{"compound": "bixbyite In2O3", "space_group": "Ia-3", "system": "molybdenum-aluminum pair (Mo_{In}–Al_{In}), charge +3, on the In site with 6 O at 2.18 Å and the In site with 6 O at 2.13 to 2.23 Å, atom: Mo with 6 O at 1.82 to 2.18 Å, part of the defect", "method": "HSE06 ΔSCF on r2SCAN geometries", "remark": "such values missed their lab check, which had only other elements", "core-level Mo 3d binding-energy shift (relative to Mo on In's site at charge +3) [eV]": -0.10}